PET-OMAD-S (machine-learned potential) predicts that intermetallic TiIrRhIn (#119) (under biaxial strain of +1% in the (001) plane, other dimensions fixed) has an energy relative to the unstrained cell of 4.030 meV/atom and a mean in-plane stress, positive in tension of 4.110 GPa.
OFR2 gives SrSbBiO6 (P312) (-1.5% uniaxial strain along [11-20]) an energy relative to the unstrained cell of 1.285 meV/atom and a uniaxial stress, positive in tension of -1.798 GPa.
r2SCAN+D4 predicts that WZ indium(III) arsenide ((0001) in-plane biaxial strain of -3%) has an energy relative to the unstrained cell of 21.56 meV/atom and a mean in-plane stress, positive in tension of -4.235 GPa.
PBEsol gives La3Tl3S3TeSe2 (#8) (+1.8% shear, axes [100] and [010]) an energy relative to the unstrained cell of 0.706 meV/atom and a shear stress of 0.414 GPa.
r2SCAN+D3(BJ) gives Ga2TeSe (#160) ((0001) in-plane biaxial strain of +3%) an energy relative to the unstrained cell of 14.60 meV/atom and a mean in-plane stress, positive in tension of 2.779 GPa.
TM predicts that hafnia (#31) (+1.12% shear, axes [100] and [010]) has an energy relative to the unstrained cell of 0.400 meV/atom and a shear stress of 1.032 GPa.
PET-OMat-S (machine-learned potential) predicts that lithia (#136) ((110) in-plane biaxial strain of -3.6%) has an energy relative to the unstrained cell of 16.75 meV/atom and a mean in-plane stress, positive in tension of -8.366 GPa.
PET-OMat-S (machine-learned potential) predicts that NbGa3 (I4/mmm) (+1.6% uniaxial strain along [001], other dimensions held) has an energy relative to the unstrained cell of 3.065 meV/atom and a uniaxial stress, positive in tension of 3.734 GPa.
GFN1-xTB (tight binding) predicts that gallium aluminum arsenide (GaAlAs2) (#156) ((0001) in-plane biaxial strain of +0.5%) has an energy relative to the unstrained cell of 0.477 meV/atom and a mean in-plane stress, positive in tension of 0.660 GPa.
GFN1-xTB (tight binding) predicts that gallium aluminum nitride (Ga5AlN6) (#65) ((001) in-plane biaxial strain of +1%) has an energy relative to the unstrained cell of 1.676 meV/atom and a mean in-plane stress, positive in tension of 2.372 GPa.
PET-OMAD-S (machine-learned potential) gives scandium indium sulfide (ScInS2) (#194) ((0001) in-plane biaxial strain of -1.5%) an energy relative to the unstrained cell of 3.060 meV/atom and a mean in-plane stress, positive in tension of -1.564 GPa.
r2SCAN+D3(BJ)-ATM gives cesium lithium thallium chloride (Cs2LiTlCl6) (#225) ((001) in-plane biaxial strain of +1.5%) an energy relative to the unstrained cell of 1.478 meV/atom and a mean in-plane stress, positive in tension of 0.538 GPa.
bond-order (force field) gives Cd4SeTe3 (Pm) (-1% biaxial strain in the (001) plane) an energy relative to the unstrained cell of 1.435 meV/atom and a mean in-plane stress, positive in tension of -0.711 GPa.
BLYP predicts that Mg2CdZnO4 (P4mm) (-4.5% biaxial strain in the (001) plane) has an energy relative to the unstrained cell of 6.424 meV/atom and a mean in-plane stress, positive in tension of -4.046 GPa.
r²SCAN gives chalcopyrite silver indium diselenide (under biaxial strain of +1.5% in the (110) plane, other dimensions fixed) an energy relative to the unstrained cell of 4.310 meV/atom and a mean in-plane stress, positive in tension of 1.588 GPa.
SevenNet-0 (machine-learned potential) gives PbGe2Te3 (#8) ((001) in-plane biaxial strain of -2%) an energy relative to the unstrained cell of 3.980 meV/atom and a mean in-plane stress, positive in tension of -1.112 GPa.